amorphous HfO2 surface with an OH density of 6.7 nm⁻², reaction C5H7O2* + H2O → Hacac + OH* at a full inhibitor layer of acetylacetone (enol) (bound by Hacac + OH* → C5H7O2* + H2O; 3.3 per nm²), 1.19 nm² surface unit cell
functional: optB88-vdW//r2SCAN+rVV10
remark: r2SCAN+rVV10 missed its lab check on layers' densities and losses; one patch of a glass that a learned potential made; the gaseous product is hardly bound there
adsorbed-product state energy with respect to the isolated reactants: 1.04 eV

methylated amorphous SiO2 with 2.8 × 10¹⁴ Si-CH3/cm² and 1.4 × 10¹⁴ OH/cm² (SiOCH model), reaction O-H* + Cu(hfac)2 → O-Cu(hfac)* + Hhfac (Cu(hfac)2 = bis(hexafluoroacetylacetonato)copper) at a full inhibitor layer of (dimethylamino)trimethylsilane (bound by SiMe3(NMe2) + H* → SiC3H9* + C2H7N; 0.7 per nm²), 1.45 nm² surface unit cell
functional: ωB97M-V//r2SCAN+rVV10
remark: not checked against measurements; one patch of a glass that a learned potential made; the slab may have a lower form
E(separated products) − E(separated reactants): 1.07 eV